First-principles data

At the DFT (r2SCAN) level, Ag2MgGeS4 in Pmn21 shows a centre of the most intense infrared absorption band of 385 cm⁻¹, an intensity of the strongest IR band of 340 km/mol, an IR intensity summed over all modes of 2138 km/mol and a wavenumber of the highest-lying longitudinal polar phonon of 417 cm⁻¹.
According to DFT (r2SCAN), t-zirconium dioxide has a centre of the most intense infrared absorption band of 439 cm⁻¹, an intensity of the strongest IR band of 1987 km/mol, an IR intensity summed over all modes of 3833 km/mol and a wavenumber of the highest-lying longitudinal polar phonon of 745 cm⁻¹. Experimentally, ZrO2 (fluorite, Fm-3m) has a zone-centre LO phonon of 680 cm⁻¹.